Calculated properties

[DFT (PBEsol)] Sc3In3Al2N8 (No. 10): low-frequency dielectric constant = 49.0
[r2SCAN meta-GGA] La4S2TeSeH4 (No. 12), (001)-plane biaxial strain: +2.4%, cell clamped out of plane: low-frequency dielectric constant = 17.1
[DFT (PBEsol)] Ba2GaNbO6 (Fm-3m): low-frequency dielectric constant = 32.0
[r2SCAN meta-GGA] SrCdOSe (No. 186): low-frequency dielectric constant = 10.6